Formula, Symmetry, Theory, Remark, "E_mix (ref. MgCd2ZnS4 and MgHg2ZnS4, both P3m1) [meV/atom]"
trigonal Cd4 Hg2 Mg3 S12 Zn3, P31m, LDA, doubtful: it includes the strain energy of another functional's geometry, -0.366